ordered PbSe0.8Te0.2 (I4/mmm, #139), (100) facet, 8.7 Å film by DFT-HSE06 -> computed E_gap 1.37 eV
Cs2GeCl4Br2 (I4/mmm) by DFT-HSE06 -> computed E_gap 3.03 eV
Cs2LiAgBr3Cl (P4mm) by DFT-HSE06 -> computed E_gap 3.28 eV
Mg2K2Si2O7 (P-31m, #162), (10-10) facet, 13.2 Å film by sX-LDA -> computed E_gap 4.46 eV
Zn2PdY3 (P4/mmm, #123) by DFT-r2SCAN -> computed E_gap 0.00 eV
Al3InAs2P2 (Pmm2, #25) by DFT-HSE06 -> computed E_gap 1.74 eV
TiCr2Ag2Se6 (P-31m, #162), (10-10) facet, 10.8 Å film by DFT-HSE06 (remark: doubtful) -> computed E_gap 0.74 eV
GaCoRuTa (F-43m, #216), (110) facet, 4.3 Å film by DFT-HSE06 -> computed E_gap 0.00 eV
Mg2NiS4 (Cmmm) by evGW0@PBEsol -> computed E_gap 1.42 eV
stannite HgCu2SiTe4 (I-42m, #121) by M08-HX -> computed E_gap 3.16 eV
Zn2Au2YSr (P-3m1, #164), (11-20) facet, 9.1 Å film by DFT-HSE06 -> computed E_gap 0.00 eV
WZnSr2O6 (I4/m, #87), (100) facet, 11.1 Å film by DFT-r2SCAN -> computed E_gap 2.76 eV